Ru3Rh (P-6m2), neutral Rh-on-Ru antisite (next to 12 Ru), 36-atom cell; DFT (r2SCAN); density of states within about 0.4 eV of the Fermi level: 0.880 states/eV per atom
Pt$_2$PbO$_4$ (#2), N substituting for O (site 4 of 4), dopant: N, 6.25%; DFT (LDA); density of states within about 0.4 eV of the Fermi level: 0.336 states/eV per atom